First-principles data

## adsorbed CH2C on Mo(111)
rev-vdW-DF2 results
shortest bond from adsorbate C to surface Mo: 2.12 Å
C-C bond length within the adsorbate: 1.43 Å
C-H bond length within the adsorbate: 1.10 Å